Calculated properties

Crystal, Symmetry, System, Method, Remark, Result
ZnInF6, R-3, "(11-20) surface, 5.3 Å film", DFT (r2SCAN), -, E_vac − EF 10.22 eV
TiNb3CN3, No. 221, "neutral Va_C, 32-atom cell, from the pure elements", SevenNet-l3i5 (machine-learned potential), -, ΔEf -0.72 eV
Ta2NbO6, No. 136, "neutral Va_Nb, 36-atom cell, from the pure elements", r²SCAN+SOC, -, ΔEf 0.57 eV
PuTe2, P4/nmm, "(100) surface, 10.9 Å film", DFT (r2SCAN), -, E_vac − EF 4.85 eV
Ir2Ga9, No. 7, "Si_Ga (site 4 of 9), 1 in 36", DFT (r2SCAN), -, a-axis lattice constant 6.431 Å; unit-cell edge length b 6.396 Å; c-axis lattice parameter 8.743 Å; average bond length at the dopant site (12 nearest neighbors) 2.881 Å; change in average atomic volume -0.458 %
Ba3Se2Po, No. 164, "neutral H_i, 24-atom cell", DD-RSH-CAM, "doubtful: differences from other cells or methods may come from unequal k-meshes, smearings or other settings", max. atomic spin moment ms 0.118 μ_B
Sc2IrNi3, No. 166, -, PET-OMat-S (machine-learned potential), -, volume 14.4 A^3/atom
Sr2PdAg (1 1 0) surface, No. 123, 5.3 Å film, HISS, -, calculated bandgap 0.00 eV